{"compound": "thenardite (Na2SO4)", "space_group": "#70", "system": "(010) face", "method": "r2SCAN+rVV10", "semilocal ionisation energy [eV]": 7.40, "semilocal electron affinity [eV]": 1.42}
{"compound": "orthorhombic In2CdGeN4", "space_group": "#31", "method": "r2SCAN meta-GGA", "density [g/cm³]": 6.81, "energy above competing phases [meV/atom]": -3, "cohesive energy [eV/atom]": 3.70}